Calculated properties

Within PBE0-D3(BJ), gaseous [BEt3]2 is found to have a dipole moment of 0.01 D, a highest occupied molecular orbital (HOMO) energy of -7.90 eV, a computed frontier orbital energy gap of 7.64 eV, a zero-point correction of 1049.4 kJ/mol, a molar entropy under standard conditions of pressure, 298 K of 641 J/(mol K) and a strongest infrared absorption peak, harmonic wavenumber of 3110 cm-1.
An O atom (bonded to 3 In and 1 Ga at 1.85 to 2.25 Å) in non-crystalline In–Ga–Zn oxide with [In]:[Ga]:[Zn] = 3:2:1 (defect-free, quenched sample 1) was studied in r2SCAN with semicore states (remark: such values missed their lab check; a learned potential made the glass), where its ¹⁷O QCC (C_Q) equals -2.70 MHz.